Computed values

At the r2SCAN level, ZnPd2La (space group #166) shows a mean atoms-in-molecules (AIM) basin volume for La of 22.2 Å³, a mean atoms-in-molecules (AIM) basin volume for Pd of 22.2 Å³ and a mean atoms-in-molecules (AIM) basin volume for Zn of 15.3 Å³.
At the r2SCAN+rVV10 shifted to the HSE06 gap level, BaPt(CN)4·4H2O (space group C2/c) shows a refractive index at 589 nm for light polarized almost perpendicular to the bc plane of 1.83, a real part of the refractive index for E ∥ b at 589 nm of 1.85 and a refractive index n for 589 nm light polarised at 7° to the c axis of 3.93. When it is measured, the refractive index is 1.6704 (monoclinic, yellow, at 589.6 nm).
At the r2SCAN+rVV10 level, C18H33N3O5 (space group #1) shows a conduction-band effective mass at 11° from the a axis of 3.1 mₑ, a conduction-band effective mass at 12° to the b direction of 20 mₑ and an effective electron mass along c* of 42 mₑ.
According to r2SCAN+rVV10, C16H14N2S3 (space group #2) has a DOS effective mass md* of the conduction band of 6.3 mₑ, a NC (300 K) of 4e+20 cm⁻³, an energy difference between the first and second conduction bands of 0.00 eV, a hole effective mass mp* of 12 mₑ, a valence-band density-of-states effective mass of 10 mₑ and an effective density of states in the valence band at room temperature of 8.1e+20 cm⁻³.
At the r2SCAN+rVV10 level, Mg3Tl4Cl10 (space group #139) shows an effective mass of conduction electrons within the a–b plane of 0.40 mₑ and a conduction-band effective mass along c of 20 mₑ.
At the r2SCAN level, AgSe (space group P-1) shows a mean Bader charge on silver atoms of 0.29 e and a mean Bader charge on selenium atoms of -0.29 e.
At the r2SCAN level, SrMgPH (space group R-3m) shows an E_form of -0.95 eV per atom.
At the r2SCAN level, Eu2LiH4 (space group #139) shows a DOS at the Fermi level of 0.50 per eV per atom.
According to r2SCAN+rVV10 shifted to the HSE06 gap, Ga2NaKBr8 (space group #148) has a n(E ⊥ c) at 589 nm of 1.85 and an index of refraction for c-polarized light (589 nm) of 1.83.
According to r2SCAN+rVV10, TaCs3S4 (space group #62) has an E_hull of 0.0 meV/atom, an atomization energy per atom of 4.42 eV per atom, a crystallographic density Dx of 4.16 g/cc and a formation energy E_f calculated with spin–orbit coupling (SOC) of -1.549 eV per atom.
According to r2SCAN+rVV10 shifted to the HSE06 gap, Tl3AsS3 (space group #160) has a theoretical absorption onset relative to the band gap of 0.14 eV, an energy at which direct absorption first reaches 10 per micrometre of 2.58 eV, an absorption coefficient at 589 nm from direct transitions of 6.5 per μm and an ideal solar cell efficiency for a 0.5 μm thick absorber with direct absorption only of 27.7 %.
At the r2SCAN level, Pd3La2Si (space group #69) shows a reflectance at 450 nm of 46 %, a reflectance at 550 nm of 44 %, a reflectance at 633 nm of 54 % and a reflectance at 650 nm of 55 %.